Simulation summary

RPBE//r2SCAN+rVV10 gives the etch step (*O)2Si(OH)2 + H2O(g) + H2O(g) → (*O)Si(OH)3 + *OH + H2O(g) (H2O breaking the Si-O back bond, with a second H2O as the proton's relay; once the site has reacted with 1 H2O) on α-cristobalite SiO2(101) with 4.9 NH2 per nm² (1.63 nm² cell) (remark: r2SCAN+rVV10 missed its lab check on barriers; a higher saddle may lie on the way; a lower path may exist; the surface is metastable, as it has a lower form) an E_act (adsorbed reactants → TS) of 1.34 eV, a TS energy relative to isolated reactants of 1.03 eV and a reverse activation barrier with respect to the adsorbed final state of 0.83 eV.